DFT results

Si(001)-(2×1):H surface with SB steps of the nonrebonded type, bare only at the reaction site, reaction SiH3Cl(g) → SiH2Cl* + H* (dissociative adsorption) at two neighbouring atoms of a step's edge (bare Si and bare Si), A = 4.73 nm² per surface cell
functional: rev-vdW-DF2//r2SCAN+rVV10
remark: not checked against measurements
ΔE_ads before reaction (negative if bound): -0.30 eV
reaction energy with the separated reactants as the zero of energy, to the product: -2.38 eV

β-Si₃N₄(0001) functionalized with 6.0 NH₂ and 6.0 NH per square nanometer, reaction N-H* + SiH3(NiPr2) → N-SiH2(NiPr2)* + H2 (first ligand exchange), in-plane supercell area of 1.50 nm²
functional: r2SCAN+rVV10
remark: not checked against measurements
pre-reaction adsorption energy (negative = energetically favorable): -0.56 eV
reaction energy from separated reactants to separated products: -0.95 eV
E_rxn at the preferred site among those considered (non-interacting reactants to non-interacting products): -1.02 eV
relative energy of the adsorbed product state before desorption (separated reactants = 0): -1.02 eV
ΔE for desorption of the volatile product: 0.07 eV

Cl-covered Si(001)-2×1, with one Ge atom just under the site, reaction SiH4(g) + Cl* → H* + SiH3Cl(g) (exchange with a surface group; the two bonds swap partners) at a surface Si atom, 2.36 nm² cell
functional: RPBE//r2SCAN+rVV10
remark: not checked against measurements
ΔE_ads before reaction (negative if bound): 0.08 eV
reaction energy from separated reactants to separated products: -0.17 eV
energy change from separated reactants to products still adsorbed on the surface: 0.86 eV

a-SiO₂ surface, OH coverage 4.1 nm⁻², reaction O-H* + SiMe3(OEt) → O-SiMe2(OEt)* + CH4 (first ligand exchange), A = 1.45 nm² per surface cell
functional: ωB97M-V//r2SCAN+rVV10 with a CCSD(T) cluster correction
remark: not checked against measurements; one patch of a glass that a learned potential made
ΔE_ads before reaction (negative if bound): -1.10 eV
reaction energy from separated reactants to separated products: -1.75 eV
energy change from separated reactants to products still adsorbed on the surface: -1.90 eV
energy cost of desorbing the gaseous product from the surface: 0.15 eV

a-HfO₂ with 6.7 F/nm², ligand transfer F* + Si(CH3)3(NMe2) → NMe2* + SiF(CH3)3, which hands NMe2 to a top Hf atom (originally bonded to 5 F and 1 O), surface area of 1.19 nm² per cell
functional: r2SCAN+rVV10
remark: not checked against measurements; one patch of a glass that a learned potential made; the surface is metastable, as it has a lower form
adsorption energy of the reactant in the initial state, negative when bound: -1.20 eV
reaction energy with products still adsorbed, relative to the separated reactants: -0.48 eV
ΔE_rxn (separated reactants → separated products, lowest-energy surface configuration found): -0.33 eV

otherwise Cl-passivated Ge(001)-2×1 surface, reaction SiH2Cl2(g) → SiH2Cl* + Cl* (dissociative adsorption) at the two atoms of one dimer (bare Ge and bare Ge), A = 2.56 nm² per surface cell
functional: HSE06-D3(BJ)//r2SCAN+rVV10
remark: not checked against measurements
ΔE_ads before reaction (negative if bound): -0.84 eV
reaction energy with the separated reactants as the zero of energy, to the product: -1.58 eV

clean GaAs(001)-β2(2×4), reaction SiH4(g) → SiH3* + H* (dissociative adsorption) at the two atoms of one dimer (bare As and bare As), the dimer is a top one, 2.55 nm² cell
functional: HSE06-D3(BJ)//r2SCAN+rVV10
remark: not checked against measurements
ΔE_ads before reaction (negative if bound): -0.47 eV
reaction energy with the separated reactants as the zero of energy, to the product: 0.39 eV

(110) MgF₂, ligand transfer F* + Hacac → acac* + HF, which hands acac to a top Mg atom (originally bonded to 5 F), surface area of 1.58 nm² per cell
functional: HSE06-D3(BJ)//r2SCAN+rVV10
remark: not checked against measurements
adsorption energy of the reactant in the initial state, negative when bound: -1.81 eV
reaction energy with products still adsorbed, relative to the separated reactants: 0.09 eV
ΔE_rxn (separated reactants → separated products, lowest-energy surface configuration found): -0.45 eV

bare anatase TiO₂ (101) slab, ligand transfer O* + SO2Cl2 → O-SO2Cl* + Cl*, which hands Cl to a top Ti atom (originally bonded to 5 O), surface area of 1.55 nm² per cell
functional: ωB97M-V//r2SCAN+rVV10
remark: not checked against measurements
adsorption energy of the reactant in the initial state, negative when bound: -0.74 eV
reaction energy with the separated reactants as the zero of energy: -1.75 eV
energy of reaction at the most stable site found, referenced to the separated reactants: -2.18 eV

hydroxylated α-Al2O3(0001), with 15.3 bridging OH per nm², reaction O-H* + ZrCp(NMe2)3 → O-Zr(C5H5)(NMe2)2* + HNMe2 (first ligand exchange), 1.37 nm² cell
functional: r2SCAN+rVV10
remark: not checked against measurements
ΔE_ads before reaction (negative if bound): -1.04 eV
reaction energy from separated reactants to separated products: -0.72 eV
energy change from the separated reactants to the separated products, at the energetically preferred site found: -1.34 eV
energy change from separated reactants to products still adsorbed on the surface: -0.32 eV

Cl/Si(001)-(2×1) with one subsurface C atom under the active site, reaction GeH4(g) + Cl* → H* + GeH3Cl(g) (exchange with a surface group; the two bonds swap partners) at a surface Si atom, A = 2.36 nm² per surface cell
functional: ωB97M-V//r2SCAN+rVV10
remark: not checked against measurements
ΔE_ads before reaction (negative if bound): -0.17 eV
reaction energy from separated reactants to separated products: 0.22 eV
energy change from separated reactants to products still adsorbed on the surface: -0.05 eV
energy cost of desorbing the gaseous product from the surface: 0.26 eV